Simulation summary

Rb3Y3PuO8 in R-3m / r²SCAN+U / Pu 5f orbital occupancy per atom 4.8 / occupied Pu 5f band center relative to the valence band maximum -1.20 eV / O 2p orbital occupancy per atom 5.0 / occupied O 2p band center relative to the valence band maximum -2.46 eV
AsTe in C2 / r²SCAN+rVV10 / Te 5p orbital occupancy per atom 4.1 / occupied Te 5p band center relative to the valence band maximum -2.56 eV
Y4AsS2 in C2/m / r2SCAN / Y 4d orbital occupancy per atom 2.1 / mean energy of the filled yttrium 4d states measured from the Fermi level -2.65 eV / As 4s orbital occupancy per atom 1.5 / mean energy of the filled arsenic 4s states measured from the Fermi level -11.17 eV / As 4p orbital occupancy per atom 3.8 / mean energy of the filled arsenic 4p states measured from the Fermi level -3.02 eV
infinite-layer SrFeO2 in P4/mmm / r²SCAN+U / Fe 3d orbital occupancy per atom 6.1 / occupied Fe 3d band center relative to the valence band maximum -3.97 eV / O 2p orbital occupancy per atom 5.3 / occupied O 2p band center relative to the valence band maximum -2.91 eV
Rb2NaNbTe4 in I-42m / r²SCAN+rVV10 / Rb 4p orbital occupancy per atom 6.0 / occupied Rb 4p band center relative to the valence band maximum -11.07 eV / Nb 4d orbital occupancy per atom 4.0 / occupied Nb 4d band center relative to the valence band maximum -1.96 eV / Te 5s orbital occupancy per atom 1.8 / occupied Te 5s band center relative to the valence band maximum -9.92 eV
TiSn9O20 in C2/m / r2SCAN / O 2p orbital occupancy per atom 5.0 / occupied O 2p band center relative to the valence band maximum -2.50 eV
CeCoGeH in P4/nmm / r2SCAN / Ce 5d orbital occupancy per atom 2.2 / mean energy of the filled cerium 5d states measured from the Fermi level -2.95 eV / Ce 4f orbital occupancy per atom 1.1 / mean energy of the filled cerium 4f states measured from the Fermi level -0.43 eV / Co 3d orbital occupancy per atom 7.8 / mean energy of the filled cobalt 3d states measured from the Fermi level -2.13 eV
CaNiP2O7 in P-1 / r²SCAN+U / Ni 3d orbital occupancy per atom 8.2 / occupied Ni 3d band center relative to the valence band maximum -2.35 eV / P 3p orbital occupancy per atom 1.1 / occupied P 3p band center relative to the valence band maximum -5.49 eV / O 2p orbital occupancy per atom 5.1 / occupied O 2p band center relative to the valence band maximum -3.16 eV
Zr2Cu2Sn in P4/mbm / r2SCAN / Zr 4d orbital occupancy per atom 3.1 / mean energy of the filled zirconium 4d states measured from the Fermi level -2.09 eV / Cu 3d orbital occupancy per atom 9.6 / mean energy of the filled copper 3d states measured from the Fermi level -3.67 eV / Sn 5s orbital occupancy per atom 1.4 / mean energy of the filled tin 5s states measured from the Fermi level -8.35 eV
Ce8TiS17 in C2/m / r2SCAN / Ce 5d orbital occupancy per atom 2.0 / Ce 4f orbital occupancy per atom 1.0 / occupied Ce 4f band center relative to the valence band maximum -1.24 eV / Ti 3d orbital occupancy per atom 2.6 / S 3p orbital occupancy per atom 4.5 / occupied S 3p band center relative to the valence band maximum -2.59 eV
Ru4Al3Ge in Pmmm / r2SCAN / Ru 4d orbital occupancy per atom 7.6 / mean energy of the filled ruthenium 4d states measured from the Fermi level -2.23 eV / Al 3p orbital occupancy per atom 2.0 / mean energy of the filled aluminum 3p states measured from the Fermi level -3.84 eV / Ge 4s orbital occupancy per atom 1.2 / mean energy of the filled germanium 4s states measured from the Fermi level -9.93 eV
C14H14Cl2HgN2O in P-1 / r²SCAN+rVV10 / N 2p orbital occupancy per atom 3.6 / occupied N 2p band center relative to the valence band maximum -4.80 eV / H 1s orbital occupancy per atom 0.7 / occupied H 1s band center relative to the valence band maximum -5.59 eV / Hg 5d orbital occupancy per atom 9.9 / occupied Hg 5d band center relative to the valence band maximum -5.71 eV